{"formula": "CuPdP2O7", "sg": "C2/c", "case": "neutral P vacancy, P-rich", "xc": "r2SCAN", "defect formation energy [eV]": 10.88}
{"formula": "LaTa₇O₁₉", "sg": "P6̄c2", "case": "neutral vacant O site, 4h site at (1/3, 2/3, 0.17), O-rich conditions", "xc": "r2SCAN", "defect formation energy [eV]": 4.71}
{"formula": "TaNb₁₅", "sg": "Cmmm", "case": "neutral vacant Nb site, Nb-rich chemical potential, lattice site 2c, frac. coords. [0.5, 0, 0.5]", "xc": "r2SCAN", "defect formation energy [eV]": 2.74}
{"formula": "La3Ir3O11", "sg": "Pn-3", "case": "neutral Ir vacancy, Ir-rich", "xc": "r2SCAN", "defect formation energy [eV]": 3.55}
{"formula": "Y₂Co₇", "sg": "R3̄m", "case": "neutral vacant Y site, Y-rich chemical potential, lattice site 6c, frac. coords. [0, 0, 0.35]", "xc": "r2SCAN", "remark": "Another defect let the crystal relax to a form that is 4 meV per atom lower, so the crystal may be unstable, though in a metal so small a gain may come from the sampling of k-points", "defect formation energy [eV]": 1.72}
{"formula": "Sc₃Fe₂Si₃", "sg": "Cmcm", "case": "neutral vacant Fe site, iron-rich environment", "xc": "r2SCAN", "defect formation energy [eV]": 1.39}
{"formula": "Ca₄Al₂Si₂O₁₁", "sg": "C2", "case": "neutral vacant O site, O-rich chemical potential, lattice site 4c, frac. coords. [0.17, 0.95, 0.52]", "xc": "r2SCAN", "defect formation energy [eV]": 5.74}
{"formula": "orthorhombic GeS₂", "sg": "Fdd2", "case": "neutral vacant Ge site, Ge-rich growth, Wyckoff site 16b at x = 0.12, y = 0.11, z = 0.27", "xc": "r²SCAN+rVV10", "defect formation energy [eV]": 2.19}